When MgHg2F6 in P-31m is calculated with DD-r2SCANH, the computed energy gap is 5.41 eV. We ran PBEsol on Cu2 Si1 Sr1 Te4 in I222 and found that its cell volume per atom is 27.6 Å3/atom. When intermetallic MoRu8 in I4/mmm is calculated with PET-MAD-S 1.6 (machine-learned potential), the formation energy from the elements is 0.10 eV/atom. We ran rVV10 on ZrSn2S6 (zirconium tin sulfide) in R-3 and found that its polycrystalline shear modulus in the Voigt-Reuss-Hill approximation is 17.84 GPa, its VRH Young's modulus is 45.68 GPa, its C11 is 102.0 GPa, its C12 is 35.43 GPa and its C13 is 14.88 GPa. We ran HISS on intermetallic Ta6W5Nb in Immm (-1.5% biaxial strain in the (001) plane) and found that its cell volume per atom is 16.7 Å3/atom. When intermetallic Pd3Pb4 in R-3m is calculated with optB88-vdW, the mean density of states in a window of roughly ±0.2 eV centred on EF is 0.439 states/eV per atom. When Ca3InNSb2 in Immm is calculated with MACE-MPA-0 (machine-learned potential), the formation energy from the elements is -0.80 eV/atom. When RaMoF6 (radium molybdenum fluoride) in R-3m (-2% biaxial strain in the (11-20) plane) is calculated with mBEEF, the computed energy gap is 0.69 eV. We ran PET-MAD-S 1.6 (machine-learned potential) on Mg4Au3Sb in I4/mmm (remark: doubtful: it relaxed to a cell whose proportions differ from the given one's by over 8%; without LO-TO splitting) and found that its highest optical phonon frequency at Γ is 242 1/cm. We ran r²SCAN on As1 Au1 F6 in Fm-3m (on the lattice of SbAuF6) and found that its nearest-neighbor distance averaged over all atoms is 1.862 Å and its mean distance between the arsenic site and the 6 closest atoms is 1.757 Å. We ran EAM (force field) on L12 Cu3Al and found that its longitudinal sound speed in the polycrystalline material is 3.952 km s⁻¹, its transverse sound velocity vt of the polycrystalline aggregate is 1.509 km s⁻¹ and its Debye temperature from elastic constants is 215.3 K. When tetragonal lanthanum vanadate in I41/amd (+2.25% biaxial strain in the (001) plane) is calculated with DD-RSH-CAM, the computed lowest direct bandgap is 6.317 eV.